Computed values

| Compound | Space group | Method | Result |
|---|---|---|---|
| orthorhombic LaGdNi4In2 | Pmm2, No. 25 | DFT (r2SCAN) | In 5p contribution to N(EF) in states per eV per In atom 0.32 |
| monoclinic Mn2Pd3Au2 | C2/m, No. 12 | DFT (r2SCAN) | Mn 3d contribution to N(EF) in states per eV per Mn atom 0.23; Pd 4d contribution to N(EF) in states per eV per Pd atom 0.27; Au 5d contribution to N(EF) in states per eV per Au atom 0.078 |
| orthorhombic Li2YbNb2O7 | Imm2, No. 44 | DFT (r2SCAN) | Yb 5d contribution to N(EF) in states per eV per Yb atom 0.022; Yb 4f contribution to N(EF) in states per eV per Yb atom 4.71; Nb 4d contribution to N(EF) in states per eV per Nb atom 0.26; O 2p contribution to N(EF) in states per eV per O atom 0.018 |
| orthorhombic CeMnH5 | Cmcm, No. 63 | DFT (r2SCAN) | Ce 5d contribution to N(EF) in states per eV per Ce atom 0.032; Ce 4f contribution to N(EF) in states per eV per Ce atom 0.85; Mn 3d contribution to N(EF) in states per eV per Mn atom 0.13; H 1s contribution to N(EF) in states per eV per H atom 0.002 |